[ωB97M-V//PBE0-D3(BJ)] gaseous Zr(OH)2 (remark: spin-contaminated; a ground state's spin is unsure): ground-state spin multiplicity = 1
[ωB97M-V//ωB97X-D3(BJ)] gaseous In(SH), name: (sulfanyl)indium: ground-state spin multiplicity = 1
[ωB97M-V//ωB97X-D3(BJ)] gaseous TiCl(NH3), name: amminechlorotitanium (remark: a ground state's spin is unsure): ground-state spin multiplicity = 4
[ωB97M-V//ωB97X-D3(BJ)] gaseous MoCl(OH), name: chloro(hydroxo)molybdenum: ground-state spin multiplicity = 5
[ωB97M-V//ωB97X-D3(BJ)] gaseous PbOCl⁺, rearranged, cation of: chlorooxolead: ground-state spin multiplicity = 1
[ωB97M-V//ωB97X-D3(BJ)] gaseous OCH3⁺, rearranged, cation of: methoxy radical: ground-state spin multiplicity = 1
[ωB97M-V//ωB97X-D3(BJ)] gaseous In(iPr)2⁺, cation of: diisopropylindium: ground-state spin multiplicity = 1
[ωB97M-V//ωB97X-D3(BJ)] gaseous Ta(OH)2⁻, anion of: dihydroxotantalum: ground-state spin multiplicity = 3
[ωB97M-V//ωB97X-D3(BJ)] gaseous MnBr(CO)3, name: bromotricarbonylmanganese: ground-state spin multiplicity = 1
[ωB97M-V//ωB97X-D3(BJ)] gaseous AlCl(NH3), name: amminechloroaluminium: ground-state spin multiplicity = 1
[ωB97M-V//ωB97X-D3(BJ)] gaseous FeH(CO)3⁺, cation of: tricarbonylhydridoiron: ground-state spin multiplicity = 3
[ωB97M-V//ωB97X-D3(BJ)] gaseous MoCp2Cl⁺, cation of: chlorobis(cyclopentadienyl)molybdenum (remark: a ground state's spin is unsure): ground-state spin multiplicity = 1
[ωB97M-V//ωB97X-D3(BJ)] gaseous Mo(MeCp)(CO)2⁺, cation of: dicarbonyl(methylcyclopentadienyl)molybdenum (remark: a ground state's spin is unsure): ground-state spin multiplicity = 3
[ωB97M-V//ωB97X-D3(BJ)] gaseous FeBr(CO)3⁻, anion of: bromotricarbonyliron: ground-state spin multiplicity = 3
[ωB97M-V//ωB97X-D3(BJ)] gaseous Ti(NH2)3⁻, anion of: triamidotitanium (remark: a ground state's spin is unsure; spin-contaminated; more diffuse functions might bind the anion more; the ion is at best metastable): ground-state spin multiplicity = 1
[ωB97M-V//ωB97X-D3(BJ)] gaseous Mo(PMe3)2, name: bis(trimethylphosphine)molybdenum: ground-state spin multiplicity = 5
[ωB97M-V//ωB97X-D3(BJ)] gaseous NiO(CO)3 (remark: a species has a lower, rearranged form): ground-state spin multiplicity = 3
[ωB97M-V//ωB97X-D3(BJ)] gaseous Ta(O)H, name: hydridooxotantalum (remark: a ground state's spin is unsure): ground-state spin multiplicity = 3
[ωB97M-V//ωB97X-D3(BJ)] gaseous Zr(NEtMe)2⁻, anion of: bis(ethylmethylamido)zirconium: ground-state spin multiplicity = 2
[ωB97M-V//ωB97X-D3(BJ)] gaseous Ru(Me-amd)⁻, anion of: (N,N'-dimethylacetamidinato)ruthenium: ground-state spin multiplicity = 5
[ωB97M-V//ωB97X-D3(BJ)] gaseous IrCl2Br2⁻, anion of: dibromodichloroiridium: ground-state spin multiplicity = 3
[ωB97M-V//ωB97X-D3(BJ)] gaseous AuBr3, name: gold tribromide: ground-state spin multiplicity = 1
[ωB97M-V//ωB97X-D3(BJ)] gaseous OsI4, name: osmium tetraiodide: ground-state spin multiplicity = 1
[ωB97M-V//ωB97X-D3(BJ)] gaseous Co(OAc)⁺, cation of: (acetato)cobalt: ground-state spin multiplicity = 4